Calculated properties

GaPO4 (C2221), (011) surface / r2SCAN / ionization energy: 8.23 eV